DFT results

HSE06 (partly with r²SCAN force constants) + T-matrix and Boltzmann transport gives a Si-for-Be substitution in wurtzite BeO [P6₃mc, hexagonal] (neutral, 1e20 defects/cm³, 300 K, relaxation-time approximation) (remark: the same calculation in r2SCAN missed its lab check) a phonon frequency at 50% thermal conductivity accumulation of 10 THz and a MFP below which phonons contribute 50% of the lattice thermal conductivity of 31 nm. r²SCAN + T-matrix and Boltzmann transport gives Na in an interstitial position in cubic diamond (C) (charge +1, no free-carrier scattering, 1e20 defects/cm³, 300 K, relaxation-time approximation) (remark: this method missed its lab check on dopants that give free carriers) a phonon frequency at 50% thermal conductivity accumulation of 4.5 THz and a MFP below which phonons contribute 50% of the lattice thermal conductivity of 2500 nm. PBEsol (partly with r²SCAN force constants) + T-matrix and Boltzmann transport gives a Ti-for-Si substitution in 4H-SiC [P6₃mc, hexagonal] (4H polytype, quasi-cubic (k) Si site, neutral, 1e20 defects/cm³, 300 K, relaxation-time approximation) (remark: the same calculation in r2SCAN missed its lab check; from a small supercell, whose images affect the defect strongly) a phonon frequency at 50% thermal conductivity accumulation of 3.3 THz and a MFP below which phonons contribute 50% of the lattice thermal conductivity of 970 nm. r²SCAN + T-matrix and Boltzmann transport gives a Be-for-In substitution in InP (charge -1, no free-carrier scattering, 1e20 defects/cm³, 300 K, relaxation-time approximation) (remark: this method missed its lab check on dopants that give free carriers; the defect's scattering is probably a little low) a phonon frequency at 50% thermal conductivity accumulation of 1.2 THz and a MFP below which phonons contribute 50% of the lattice thermal conductivity of 510 nm. r²SCAN + T-matrix and Boltzmann transport gives Mo on Ga's site in zinc-blende GaAs [F-43m] (charge -1, no free-carrier scattering, 1e20 defects/cm³, 300 K, relaxation-time approximation) (remark: this method missed its lab check on dopants that give free carriers; the defect's scattering is probably a little low; the change in the bonds probably reaches beyond the atoms calculated) a phonon frequency at 50% thermal conductivity accumulation of 1.7 THz and a MFP below which phonons contribute 50% of the lattice thermal conductivity of 200 nm. r²SCAN + T-matrix and Boltzmann transport gives As on B's site in BN [F-43m] (charge +1, 1 unpaired electron, no free-carrier scattering, 1e20 defects/cm³, 300 K, relaxation-time approximation) (remark: this method missed its lab check on dopants that give free carriers; the defect's scattering is probably a little low; leaves out scattering by the defect's spin or reorientation) a phonon frequency at 50% thermal conductivity accumulation of 9.8 THz and a MFP below which phonons contribute 50% of the lattice thermal conductivity of 100 nm. r²SCAN + T-matrix and Boltzmann transport gives P on As's site in cubic BAs [F-43m] (neutral, 1e20 defects/cm³, 300 K, relaxation-time approximation) (remark: this method missed its lab check) a phonon frequency at 50% thermal conductivity accumulation of 3.9 THz and a MFP below which phonons contribute 50% of the lattice thermal conductivity of 380 nm. HSE06 (partly with r²SCAN force constants) + T-matrix and Boltzmann transport gives a Ta-for-Zn substitution in ZnO (charge +3, no free-carrier scattering, 1e20 defects/cm³, 300 K, relaxation-time approximation) (remark: the same calculation in r2SCAN missed its lab check on dopants that give free carriers; the defect's scattering is probably a little low) a phonon frequency at 50% thermal conductivity accumulation of 1.7 THz and a MFP below which phonons contribute 50% of the lattice thermal conductivity of 95 nm. r²SCAN + T-matrix and Boltzmann transport predicts that O in an interstitial position in GaN (charge +1, 1 unpaired electron, no free-carrier scattering, 1e20 defects/cm³, 300 K, relaxation-time approximation) (remark: this method missed its lab check on dopants that give free carriers; the defect's scattering is probably a little low; leaves out scattering by the defect's spin or reorientation) has a phonon frequency at 50% thermal conductivity accumulation of 2.2 THz and a MFP below which phonons contribute 50% of the lattice thermal conductivity of 800 nm. HSE06 (partly with r²SCAN force constants) + T-matrix and Boltzmann transport predicts that a Be-for-Si substitution in zinc-blende Ge₀.₅Si₀.₅ (ordered model, charge -2, no free-carrier scattering, 1e20 defects/cm³, 300 K, relaxation-time approximation) (remark: the same calculation in r2SCAN missed its lab check on dopants that give free carriers; the change in the bonds probably reaches beyond the atoms calculated; the real, disordered material conducts heat much less well) has a phonon frequency at 50% thermal conductivity accumulation of 1.9 THz and a MFP below which phonons contribute 50% of the lattice thermal conductivity of 900 nm. HSE06 (partly with r²SCAN force constants) + T-matrix and Boltzmann transport gives a Li-for-In substitution in InAs (charge -2, no free-carrier scattering, 1e20 defects/cm³, 300 K, relaxation-time approximation) (remark: the same calculation in r2SCAN missed its lab check on dopants that give free carriers; the defect's scattering is probably a little low; the change in the bonds probably reaches beyond the atoms calculated) a phonon frequency at 50% thermal conductivity accumulation of 0.86 THz and a MFP below which phonons contribute 50% of the lattice thermal conductivity of 430 nm. HSE06 (partly with r²SCAN force constants) + T-matrix and Boltzmann transport predicts that a La-for-Mg substitution in MgO (charge +1, no free-carrier scattering, 1e20 defects/cm³, 300 K, relaxation-time approximation) (remark: the same calculation in r2SCAN missed its lab check on dopants that give free carriers; the defect's scattering is probably a little low) has a phonon frequency at 50% thermal conductivity accumulation of 6.2 THz and a MFP below which phonons contribute 50% of the lattice thermal conductivity of 21 nm. r²SCAN + T-matrix and Boltzmann transport predicts that a P-for-Ge substitution in rutile GeO₂ (charge +1, no free-carrier scattering, 1e20 defects/cm³, 300 K, relaxation-time approximation) (remark: this method missed its lab check on dopants that give free carriers; the defect's scattering is probably a little low) has a phonon frequency at 50% thermal conductivity accumulation of 3.8 THz and a MFP below which phonons contribute 50% of the lattice thermal conductivity of 73 nm. PBEsol (partly with r²SCAN force constants) + T-matrix and Boltzmann transport predicts that a P-for-Ga substitution in ZnInGaO₄ [R3m, rhombohedral] (ordered model, charge +2, no free-carrier scattering, 1e20 defects/cm³, 300 K, relaxation-time approximation) (remark: the same calculation in r2SCAN missed its lab check on dopants that give free carriers; the defect's scattering is probably a little low; the real, disordered material conducts heat much less well) has a phonon frequency at 50% thermal conductivity accumulation of 1.4 THz and a MFP below which phonons contribute 50% of the lattice thermal conductivity of 220 nm. PBEsol (partly with r²SCAN force constants) + T-matrix and Boltzmann transport gives a La-for-Ga substitution in β-Ga₂O₃ (octahedral Ga site, neutral, 1e20 defects/cm³, 300 K, relaxation-time approximation) (remark: the same calculation in r2SCAN missed its lab check) a phonon frequency at 50% thermal conductivity accumulation of 2.3 THz and a MFP below which phonons contribute 50% of the lattice thermal conductivity of 33 nm. HSE06 (partly with r²SCAN force constants) + T-matrix and Boltzmann transport predicts that a Ta substitutional in Si (charge +1, Ta relaxed off the site, no free-carrier scattering, 1e20 defects/cm³, 300 K, relaxation-time approximation) (remark: the same calculation in r2SCAN missed its lab check on dopants that give free carriers; from a small supercell, whose images affect the defect strongly) has a phonon frequency at 50% thermal conductivity accumulation of 1.1 THz and a MFP below which phonons contribute 50% of the lattice thermal conductivity of 1100 nm. r²SCAN + T-matrix and Boltzmann transport gives a H-for-N substitution in AlN (charge -2, H relaxed off the site, like an interstitial beside a vacancy, no free-carrier scattering, 1e20 defects/cm³, 300 K, relaxation-time approximation) (remark: this method missed its lab check on dopants that give free carriers; the defect's scattering is probably a little low; its structure depends on the supercell's size) a phonon frequency at 50% thermal conductivity accumulation of 3.1 THz and a MFP below which phonons contribute 50% of the lattice thermal conductivity of 500 nm. HSE06 (partly with r²SCAN force constants) + T-matrix and Boltzmann transport predicts that a Mo-for-B substitution in zinc-blende BP (charge -1, no free-carrier scattering, 1e20 defects/cm³, 300 K, relaxation-time approximation) (remark: the same calculation in r2SCAN missed its lab check on dopants that give free carriers; from a small supercell, whose images affect the defect strongly) has a phonon frequency at 50% thermal conductivity accumulation of 5.0 THz and a MFP below which phonons contribute 50% of the lattice thermal conductivity of 160 nm. PBEsol (partly with r²SCAN force constants) + T-matrix and Boltzmann transport predicts that an In-for-Si substitution in β-Si₃N₄ [P6₃/m, hexagonal] (charge -3, In relaxed off the site, like an interstitial beside a vacancy, no free-carrier scattering, 1e20 defects/cm³, 300 K, relaxation-time approximation) (remark: the same calculation in r2SCAN missed its lab check on dopants that give free carriers; the defect's scattering is probably a little low; this method makes the pure crystal's conductivity far too high) has a phonon frequency at 50% thermal conductivity accumulation of 3.7 THz and a MFP below which phonons contribute 50% of the lattice thermal conductivity of 75 nm. PBEsol (partly with r²SCAN force constants) + T-matrix and Boltzmann transport gives a Cd-for-Zn substitution in ZnTe (neutral, 1e20 defects/cm³, 300 K, relaxation-time approximation) (remark: the same calculation in r2SCAN missed its lab check; a lower structure may have been missed; this charge state may not be the stable one) a phonon frequency at 50% thermal conductivity accumulation of 0.88 THz and a MFP below which phonons contribute 50% of the lattice thermal conductivity of 530 nm. PBEsol (partly with r²SCAN force constants) + T-matrix and Boltzmann transport gives As in an interstitial position in bixbyite In₂O₃ (charge +3, no free-carrier scattering, 1e20 defects/cm³, 300 K, relaxation-time approximation) (remark: the same calculation in r2SCAN missed its lab check on dopants that give free carriers; the defect's scattering is probably a little low; rough, as an atom is too loosely held to be harmonic) a phonon frequency at 50% thermal conductivity accumulation of 1.9 THz and a MFP below which phonons contribute 50% of the lattice thermal conductivity of 20 nm. HSE06 (partly with r²SCAN force constants) + T-matrix and Boltzmann transport gives Na in an interstitial position in Ge (charge +1, no free-carrier scattering, 1e20 defects/cm³, 300 K, relaxation-time approximation) (remark: the same calculation in r2SCAN missed its lab check on dopants that give free carriers) a phonon frequency at 50% thermal conductivity accumulation of 1.2 THz and a MFP below which phonons contribute 50% of the lattice thermal conductivity of 780 nm. PBEsol (partly with r²SCAN force constants) + T-matrix and Boltzmann transport predicts that Mg on Hf's site in monoclinic HfO2 [P21/c] (charge -2, no free-carrier scattering, 1e20 defects/cm³, 300 K, relaxation-time approximation) (remark: the same calculation in r2SCAN missed its lab check on dopants that give free carriers; the defect's scattering is probably a little low; the host's anharmonic force constants fit less well than usual) has a phonon frequency at 50% thermal conductivity accumulation of 2.1 THz and a MFP below which phonons contribute 50% of the lattice thermal conductivity of 37 nm. r²SCAN + T-matrix and Boltzmann transport gives Ga on Al's site in AlSb [F-43m] (neutral, 1e20 defects/cm³, 300 K, relaxation-time approximation) (remark: this method missed its lab check) a phonon frequency at 50% thermal conductivity accumulation of 1.7 THz and a MFP below which phonons contribute 50% of the lattice thermal conductivity of 250 nm.